Nb2Ti2CN2 (Imm2) was studied in GGA-PBEsol, where its softest optical mode frequency at q = 0 (negative if unstable) equals 175.2 cm^-1, its total EPC strength λ equals 0.559 and its average distance an electron travels between collisions at 300 K equals 3.509 nm.